gamma-In₂Se₃ (P6₁) by HSE06 -> complexity factor of the holes in HSE06 0.7, hole mass in HSE06, in the lightest direction 1.76 mₑ, hole mass in HSE06, in the heaviest direction 1.93 mₑ, least vertical distance from the holes' band to the next, near its edge, in HSE06 0.02 eV, assured complexity factor of the holes in HSE06 0.7, assured density-of-states mass of the holes in HSE06 1.40 mₑ
TbNaSi₂O₆ (P1̄) by HSE06 (remark: 4f moments left out) -> magnetic moment 0.00 μB/atom
Ti4Al3 (P6/mmm) by r2SCAN -> magnetic moment 0.00 μB/atom
zinc-blende AlP(110) surface by r2SCAN+rVV10 -> surface energy 1.17 J/m2
TiGd₂O₅ (Pnma), C at an interstitial site (Cᵢ) by r2SCAN -> change of the cell's net moment with one C atom added 0.00 μB
Sn₇Au₅ (C2/m) by r2SCAN+rVV10 -> formation energy -0.06 eV/atom
GeS₂ (C2/c) by HSE06 -> theoretical least direct gap 2.84 eV
LiNbO3-type TiMgO₃ by r2SCAN+rVV10 -> shear modulus 92 GPa, Young's modulus 237 GPa
Bi8In4CrNb3O28 (P1) by r2SCAN -> formation energy -1.87 eV/atom
RbAg2CuTe2 (C2/m), (20-1) surface by r2SCAN+rVV10 -> surface energy 0.44 J/m2
La4Au2O (Fd-3m) by r2SCAN+rVV10 -> magnetic moment 0.00 μB/atom
BeCN₂ (I4̄m2), Li at an interstitial site (Liᵢ) by the study of a defect (r2SCAN, against HSE06's band edges) -> defect's formation energy in mid-gap, under the growth that favours it 2.17 eV, interstitial's formation energy in mid-gap, from its element 0.35 eV
Sc4In2O9 (P-3c1) by r2SCAN -> formation energy -3.15 eV/atom
CrGaSbO₆ (P4₂nm) by r2SCAN+U -> volume 10.3 Å³/atom
TiUC₂ (R3̄m), no spin by r2SCAN -> density 10.35 g/cm³, cohesive energy 6.88 eV/atom, states at Fermi level 0.642 per eV per atom
Na6GaAs3 (P21/c) by r2SCAN+rVV10 -> density 3.15 g/cm³, energy above competing phases 50 meV/atom, cohesive energy 2.43 eV/atom